DFT results

Q: What does r2SCAN give for PrPdSb in P63/mmc (remark: 4f moments left out)?
A: The magnetic moment is 0.00 μB/atom.

Task: estimate the r2SCAN result for AsTe in Fm-3m, no. 225.
Answer: magnetic moment 0.00 μB/atom

Task: estimate the PBEsol result for ZrRuSi in P-62m, no. 189.
Answer: magnetic moment 0.00 μB/atom

In experiments on MnCr2O4 (Fd-3m), the saturation moment per atom is 0.171 μB (spinel, 4 K).
Task: estimate the r²SCAN+U+rVV10 result for MnCr2O4 in Fd-3m, no. 227.
Answer: magnetic moment 0.14 μB/atom

Q: What does PBEsol give for Zr5Pb3 in P6_3/mcm, no. 193?
A: The magnetic moment is 0.00 μB/atom.

Task: estimate the r²SCAN+rVV10 result for Hf6Zr3N in R-3m, no. 166.
Answer: magnetic moment 0.00 μB/atom

Task: estimate the r2SCAN result for CaSm2FeS5 in I4/mcm, no. 140 (remark: 4f moments left out; the magnetic order is undecided).
Answer: magnetic moment 0.44 μB/atom

Task: estimate the r2SCAN result for Ti2VPd in Fm-3m, no. 225.
Answer: magnetic moment 0.30 μB/atom

Q: What does PBEsol give for Pd2Sb in Cmc21?
A: The magnetic moment is 0.00 μB/atom.

Task: estimate the r2SCAN result for Y2Ni2Au in Cmmm, no. 65.
Answer: magnetic moment 0.00 μB/atom

Q: What does r²SCAN+rVV10 give for BiAuW2O8 in C2/m, no. 12?
A: The magnetic moment is 0.00 μB/atom.

Task: estimate the r2SCAN result for InPS4 in I-4, no. 82.
Answer: magnetic moment 0.00 μB/atom

Q: What does r²SCANh give for Ti15MoS32 in R-3m, no. 166 (remark: the magnetic order is undecided)?
A: The magnetic moment is 0.04 μB/atom.

Task: estimate the r2SCAN result for NaTa4O8 in Cm, no. 8.
Answer: magnetic moment 0.00 μB/atom

Q: What does HSE06 give for RbKCO3 in C2/c, no. 15?
A: The magnetic moment is 0.00 μB/atom.

Task: estimate the r2SCAN result for La6FeSn2 in P-62m, no. 189.
Answer: magnetic moment 0.00 μB/atom

Q: What does r2SCAN give for Th3Ru in Pnma, no. 62?
A: The magnetic moment is 0.00 μB/atom.

Q: What does r2SCAN give for LaTiSbO6 in P312, no. 149?
A: The magnetic moment is 0.00 μB/atom.

Task: estimate the HSE06 result for Cd2GeSiP4 in I-4.
Answer: magnetic moment 0.00 μB/atom

Task: estimate the r²SCAN+rVV10 result for FeAu3In20Se32 in C2, no. 5 (remark: the magnetic order is undecided).
Answer: magnetic moment 0.06 μB/atom

Q: What does r2SCAN give for SrWO4 in P2_1/c, no. 14?
A: The magnetic moment is 0.00 μB/atom.

Q: What does r²SCAN-L give for one-dimensional long-period superstructure PdCu3 in P4/mmm, no. 123?
A: The magnetic moment is 0.00 μB/atom.

Q: What does r²SCAN+rVV10 give for Ga3AsTeSe2 in Cm?
A: The magnetic moment is 0.00 μB/atom.

Task: estimate the r²SCAN+rVV10 result for TiSn7O16 in Pmmm, no. 47.
Answer: magnetic moment 0.00 μB/atom

Task: estimate the r2SCAN result for SmPtSn in Pnma, no. 62 (remark: 4f moments left out).
Answer: magnetic moment 0.00 μB/atom

Task: estimate the r2SCAN result for Cu16Zn8Sn7RuSe24S8 in P1, no. 1.
Answer: magnetic moment 0.00 μB/atom

Q: What does LDA give for B2 PdBe in Pm-3m, no. 221?
A: The magnetic moment is 0.00 μB/atom.

Task: estimate the r2SCAN result for V2WO8 in Cm, no. 8.
Answer: magnetic moment 0.00 μB/atom

Task: estimate the r2SCAN result for Al2AsP in P-4m2, no. 115.
Answer: magnetic moment 0.00 μB/atom

Task: estimate the r²SCAN+U result for Mg7SnMo16O32 in I-42m.
Answer: magnetic moment 0.00 μB/atom

Task: estimate the PBEsol result for SrRh2B2 in Fddd.
Answer: magnetic moment 0.00 μB/atom

Task: estimate the HSE06 result for TiW2O8 in P2/c, no. 13.
Answer: magnetic moment 0.00 μB/atom